Simulation summary

Formula; System; Theory; Remark; ΔE of dissociation at 0 K [eV]
the gas-phase dissociation PH2Et⁺ → PH2⁺ + C2H5; -; ωB97M-V//ωB97X-D3(BJ); not checked against measurements; 3.82
gas-phase dissociation AlMe2(nPr)⁻ → AlMe(nPr)⁻ + CH3; -; ωB97M-V//ωB97X-D3(BJ); "not checked against measurements; the ion is at best metastable"; 2.50
gas-phase dissociation NbO(OMe)2⁻ → Nb(OMe)2⁻ + O; -; ωB97M-V//ωB97X-D3(BJ); not checked against measurements; 7.44
gas-phase dissociation P(tBu)⁻ → P + tBu⁻; -; ωB97M-V//ωB97X-D3(BJ); not checked against measurements; 3.44
gas-phase dissociation BMe2(PH3)⁺ → BMe(PH3)⁺ (rearranged) + CH3; -; ωB97M-V//ωB97X-D3(BJ); "not checked against measurements; a structure keeps a stray imaginary mode"; 4.17
the gas-phase dissociation AsCl2(OEt)⁻ → AsCl(OEt)⁻ + Cl; -; ωB97M-V//ωB97X-D3(BJ); not checked against measurements; 3.39
anion dissociation (IrOI2⁻ → IrOI + I⁻, gas phase); -; ωB97M-V//ωB97X-D3(BJ); "not checked against measurements; a ground state's spin is unsure; spin-contaminated"; 2.23
the gas-phase dissociation SbHMe⁺ → SbH⁺ + CH3; -; ωB97M-V//ωB97X-D3(BJ); not checked against measurements; 2.82
the gas-phase dissociation HfCp(OH)⁻ → Hf(OH) + Cp⁻; -; ωB97M-V//ωB97X-D3(BJ); not checked against measurements; 2.72
unimolecular decomposition CH2SiH3⁻ → H + SiH3CH⁻ in vacuum; parent molecule: silylmethyl radical; ωB97M-V//ωB97X-D3(BJ); not checked against measurements; 4.27
anion dissociation (GaF2Br⁻ → GaF2 + Br⁻, gas phase); -; ωB97M-V//ωB97X-D3(BJ); not checked against measurements; 2.13
gas-phase dissociation InF3(thf)⁻ (in loosely held pieces) → InF3⁻ + THF; thf: tetrahydrofuran; ωB97M-V//ωB97X-D3(BJ); not checked against measurements; 0.39
anion dissociation (MnO(OH)2⁻ → Mn(OH)2 + O⁻, gas phase); -; ωB97M-V//ωB97X-D3(BJ); "not checked against measurements; the double hybrid and the other functionals disagree"; 3.77
unimolecular decomposition PHCl2⁻ → H + PCl2⁻ in vacuum; -; ωB97M-V//ωB97X-D3(BJ); not checked against measurements; 2.69
the gas-phase dissociation InMe2(nPr)⁻ → InMe2 + nPr⁻; -; ωB97M-V//ωB97X-D3(BJ); not checked against measurements; 2.87
the gas-phase dissociation SnCl(OMe)⁻ → SnCl⁻ + OCH3; -; ωB97M-V//ωB97X-D3(BJ); not checked against measurements; 3.16
unimolecular decomposition of the free PbOF2 cation to O + PbF2⁺; -; ωB97M-V//ωB97X-D3(BJ); not checked against measurements; 1.00
gas-phase dissociation Hf(NMe2)3(OMe)⁺ → Hf(NMe2)2(OMe)⁺ + NMe2; -; ωB97M-V//ωB97X-D3(BJ); not checked against measurements; 2.52
gas-phase dissociation SnMe3(acac)⁻ → SnMe2(acac) + CH3⁻; acac: acetylacetonato; ωB97M-V//ωB97X-D3(BJ); not checked against measurements; 2.99
gas-phase dissociation Si(vinyl)3⁺ → Si(vinyl)2 + C2H3⁺; -; ωB97M-V//ωB97X-D3(BJ); not checked against measurements; 5.39
the gas-phase dissociation CoF2(OH)⁺ → CoF2 + OH⁺; -; ωB97M-V//ωB97X-D3(BJ); "not checked against measurements; a ground state's spin is unsure"; 3.40
unimolecular decomposition SiH2(NH2)⁻ → H + SiH(NH2)⁻ in vacuum; -; ωB97M-V//ωB97X-D3(BJ); not checked against measurements; 3.24
unimolecular decomposition of the free SnF(OH)3 cation to F + Sn(OH)3⁺; -; ωB97M-V//ωB97X-D3(BJ); not checked against measurements; 1.78
gas-phase dissociation AlCl(NMe2)2⁻ → Al(NMe2)2⁻ + Cl; -; ωB97M-V//ωB97X-D3(BJ); not checked against measurements; 4.19